First-principles data

| compound | symmetry | theory | net moment [μB per atom] |
|---|---|---|---|
| cubic Ge7 Ir3 | Im-3m, No. 229 | r²SCAN | 0.00 |
| CaZnP2O7 | P21 | r²SCAN+rVV10 | 0.00 |
| cubic Bi1 Pb3 | Pm-3m, No. 221 | r²SCAN+rVV10 | 0.00 |
| RbBr2F | P63/mmc | r²SCAN | 0.00 |
| K3BrCl2 | I4/mmm | r²SCAN+rVV10 | 0.00 |
| orthorhombic Ac1 Al1 O3 | Pnma, No. 62 | r²SCAN | 0.00 |
| cubic Ca1 Pd2 Sb1 | Fm-3m, No. 225 | r²SCAN | 0.00 |
| τ-Ni<sub>21</sub>Sn<sub>2</sub>B<sub>6</sub> | - | r²SCAN | 0.05 |
| PtCu3 | Pm-3m | r²SCAN | 0.00 |
| monoclinic Bi1 Cu3 Se4 Tl2 | P2<sub>1</sub>/m, No. 11 | r²SCAN+rVV10 | 0.00 |
| tetragonal Cd1 S4 Si1 Zn1 | I-4, No. 82 | GGA-PBEsol | 0.00 |
| tetragonal Al1 Ru2 Y2 | I4/mmm, No. 139 | r²SCAN | 0.00 |
| rhombohedral La1 Rb1 Se2 | R-3m, No. 166 | r²SCAN | 0.00 |
| rhombohedral Mn1 N1 O7 Sr1 | R3m, No. 160 | r²SCAN+rVV10 | 0.00 |
| ZnSnF6 | Pn-3 | r²SCAN | 0.00 |
| Cu3TaTe2Se2 | Cmm2 | HSE06+D3 | 0.00 |
| orthorhombic B4 Co1 Pa1 | Cmmm, No. 65 | GGA-PBE | 0.00 |
| rhombohedral Br6 Ca2 Cd1 | R-3, No. 148 | rev-vdW-DF2 | 0.00 |
| aluminium antimonide (AlSb) | - | HSE06+D3 | 0.00 |
| orthorhombic Ni4 Th2 Zr1 | Immm, No. 71 | GGA-PBE | 0.00 |
| tetragonal Cs1 Pd2 Si2 | I4/mmm, No. 139 | GGA-PBE | 0.00 |
| Ca5Pt2Sn | I4/mcm | r²SCAN | 0.00 |
| tetragonal Co1 Ir1 P1 | P4/nmm, No. 129 | r²SCAN | 0.00 |
| monoclinic Pd11 Zr6 | C2/m, No. 12 | r²SCAN | 0.00 |